Simulation summary

## 4H-SiC, complex of substitutional Ga on the Si site and substitutional Sc on the Si site, 4H polytype, charge -1, spin 1/2, on the hexagonal site of Si and the quasi-cubic site of Si, about Cs symmetry, nucleus: C with 3 Si at 1.84 to 1.85 Å and 1 Ga at 1.98 Å, 3.11 Å from the atom with the most spin, mean of 2 alike
r2SCAN on HSE06 geometries results
net spin on the atom (in its Voronoi cell): 0.032 electrons